a (112̄0)-oriented rhombohedral Ba₂AgSi surface (#160) (6.8 Å film) was studied in LDA, where its calculated band gap equals 0.00 eV.
a (110)-oriented tetragonal ordered AlP₀.₅Sb₀.₅ surface (#122) (8.2 Å film) was studied in HSE, where its calculated band gap equals 1.59 eV.
Within SCAN, tetragonal CuAuAl₂Se₄ (#82) is found to have a calculated band gap of 0.97 eV.
a (010)-oriented orthorhombic CaLa₂Zn surface (#71) (10.8 Å film) was studied in HSE03, where its calculated band gap equals 0.00 eV.
Within r²SCAN, cubic PtPS (#198) is found to have a calculated band gap of 0.00 eV.
Within WC, a (112̄0)-oriented trigonal SrYZn₂Ga₂ surface (#164) (8.9 Å film) is found to have a calculated band gap of 0.00 eV.
ZrTaC2 (Pmmn) was studied in GGA-PBEsol, where its calculated band gap equals 0.00 eV.
A 2D form of monoclinic HgIrCl₆ (#5) (2 layers) was studied in BEEF-vdW, where its calculated band gap equals 0.00 eV.
Within r²SCANh, rhombohedral SnGeO₃ (#148) is found to have a calculated band gap of 3.59 eV.
A sheet of MnCoO4 (C2/m) (2 layers) was studied in r²SCAN+D3(BJ), where its calculated band gap equals 0.43 eV.
Within GGA-PBEsol, a (0001)-oriented β-plutonium(III) oxide surface (11.7 Å film) (remark: doubtful) is found to have a calculated band gap of 0.00 eV.
a (112̄0)-oriented rhombohedral Sc₄Pt₂CuZn surface (#166) (11.5 Å film) was studied in HISS, where its calculated band gap equals 0.00 eV.
LiO2 (Pbca) was studied in r²SCAN, where its calculated band gap equals 0.52 eV.
Within GGA-PBEsol, BeCdGe2As4 (I-4) is found to have a calculated band gap of 0.31 eV.
A thin (100)-oriented layer of Y₂HfGa₂ (about 14 Å thick (on the ordered crystal's own axes), with Al for the outermost Ga) was studied in HSE03, where its calculated band gap equals 0.00 eV.
Within DD-r²SCANH, triclinic SrTeH₂F₄ (#2) is found to have a calculated band gap of 3.95 eV.
monoclinic RbAg₃Se₂ (#12) was studied in HSE, where its calculated band gap equals 0.84 eV.
Within HSE, the (100) surface of CaZnGa3 (I-4m2) (8.3 Å film) is found to have a calculated band gap of 0.00 eV.
monoclinic La₈Al₂Sb₂SeS₃ (#12) was studied in HSE, where its calculated band gap equals 0.00 eV.
A thin (010)-oriented layer of Ti₅In (about 12 Å thick) was studied in HSE, where its calculated band gap equals 0.00 eV.
Within HSE, a thin (112̄0)-oriented layer of Rb₃HCl₂ (about 9 Å thick ({110} on the underlying cubic axes)) is found to have a calculated band gap of 3.59 eV.
The (100) surface of ZrPbO4 (I41md) (10.4 Å film) was studied in HSE, where its calculated band gap equals 1.92 eV.
HgAs2 (P-3m1) was studied in optB88-vdW, where its calculated band gap equals 0.00 eV.
Within HSE, a (100)-oriented tetragonal Ag₈Sb surface (#139) (13.0 Å film) is found to have a calculated band gap of 0.00 eV.
Mg4Zr4Pd7Pt (Cm) was studied in BEEF-vdW, where its calculated band gap equals 0.00 eV.
a (100)-oriented tetragonal CaRuIrSi₂ surface (#119) (4.1 Å film) was studied in HSE, where its calculated band gap equals 0.00 eV.
Within GGA-PBEsol, monoclinic InAl₃BP₅ (#8) is found to have a calculated band gap of 0.30 eV.
a (112̄0)-oriented trigonal Pt₃CuAl₆ surface (#156) (6.3 Å film) was studied in optB88-vdW, where its calculated band gap equals 0.00 eV.
A sheet of ZrTaSn2Se8 (P2/m) (2 layers) was studied in rMS-RPBEl, where its calculated band gap equals 0.00 eV.
a (010)-oriented orthorhombic Y₃Pt₂PdIn₂Sn surface (#38) (13.3 Å film) was studied in r²SCAN, where its calculated band gap equals 0.00 eV.
The (010) surface of orthorhombic calcium zirconium oxide (CaZrO₃) (#63) (15.5 Å film) was studied in HISS, where its calculated band gap equals 3.21 eV.
A (110) film of TiTaMnIr (about 9 Å thick, with Pd for the outermost Ir) was studied in HSE, where its calculated band gap equals 0.00 eV.